Calculated properties

Compound & Symmetry & Method & Shortest distance from Al to another atom [Å] \\
\hline
AlTaO4 & P2/c & DFT (PBEsol) & 1.894 \\